| Crystal | Symmetry | Method | Remark | Relative energy vs. the P-3m1 polymorph [meV/atom] |
|---|---|---|---|---|
| Sc3C2 | R-3m | HISS | doubtful: it includes the strain energy of another functional's geometry | 7.19 |
| Hf2N | R-3m | HSE12s | doubtful: it includes the strain energy of another functional's geometry | 118.7 |
| CsK2Br3 | I4/mmm | rev-vdW-DF2 | - | 23.22 |
| MgZn2O3 (magnesium zinc oxide) | Immm, #71 | PET-OMAD-S (machine-learned potential) | - | -4.19 |
| ScAgTe2 | R3m | DFT-r2SCAN | doubtful: it includes the strain energy of another functional's geometry | -5.92 |
| GeP | R-3m, #166 | LDA (VWN) | doubtful: it includes the strain energy of another functional's geometry | 19.25 |
| La2O3 | R-3c | r²SCAN+rVV10 | - | 62.98 |